We ran r²SCAN on CaY2Au4Al (space group R-3m, No. 166) and found that its volume is 21.4 Å³ per atom. We ran r2SCAN+rVV10 shifted to the HSE06 gap on C14H17BrN2 (space group P2_1, No. 4) and found that its refractive index at long wavelengths is 1.74, its electronic permittivity is 3.03, its refractive index at 589 nm is 1.78, its birefringence at long wavelengths is 0.155, its birefringence at 589 nm is 0.172 and its Abbe number is 27. When MgZrIrIn (space group F-43m) is calculated with r2SCAN+SOC, the r2SCAN gap with the coupling is 0.87 eV. We ran r²SCAN on Ca2Rh3IrSn4 (space group P-4m2, No. 115) and found that its mean Bader basin volume (Ca) is 14.5 Å³, its mean Bader basin volume (Rh) is 24.0 Å³, its mean Bader basin volume (Ir) is 25.3 Å³ and its mean Bader basin volume (Sn) is 21.7 Å³.